First-principles data

At the ωB97M-V//ωB97X-D3(BJ) level, the gas-phase dissociative ionization e⁻ + HfCp2Br → HfCpBr⁺ + Cp + 2 e⁻ (remark: not checked against measurements) shows a thermochemical threshold energy at 0 K of 11.09 eV.